* Co3InN [Pm-3m]: DFT-PBE net spin moment 0.58 μB per atom
* monoclinic Cs3PaO4 [C2]: DFT-r2SCAN net spin moment 0.00 μB per atom
* NaBaSb [Pnma]: DFT-r2SCAN net spin moment 0.00 μB per atom
* trigonal IrGe4 [P3121]: DFT-r2SCAN net spin moment 0.00 μB per atom
* rhombohedral Fe2Ni3Pt3 [R-3m]: DFT-r2SCAN net spin moment 1.27 μB per atom
* B2 YIn [Pm-3m]: DFT-PBE net spin moment 0.00 μB per atom
* SrS [Pm-3m]: r2SCAN+rVV10 net spin moment 0.00 μB per atom
* BaMn3P3 [Pmm2]: DFT-r2SCAN net spin moment 0.57 μB per atom
* Rb2PuF6 [R-3m]: r2SCAN+rVV10 (remark: the magnetic order is undecided) net spin moment 0.44 μB per atom
* monoclinic C7Cl5F3 [Cm]: r2SCAN+rVV10 net spin moment 0.00 μB per atom
* orthorhombic Lu3Ni2TaO9 [P212121]: r2SCAN+U net spin moment 0.00 μB per atom
* triclinic CoFeO2(OH)2 [P-1]: DFT-r2SCAN net spin moment 0.00 μB per atom
* UFe2Si2 [I4/mmm]: DFT-r2SCAN net spin moment 0.43 μB per atom
* trigonal CaGaSiH [P-3m1]: DFT-r2SCAN net spin moment 0.00 μB per atom
* cubic MoSeI [F-43m]: r2SCAN+rVV10 net spin moment 0.00 μB per atom
* monoclinic TlOH [P21]: rev-vdW-DF2 net spin moment 0.00 μB per atom